Simulation summary

We ran DFT-r2SCAN on Sr2Cu3NiAs4 [P-4m2] and found that its lattice constant a is 4.290 Å and its lattice constant c is 9.923 Å.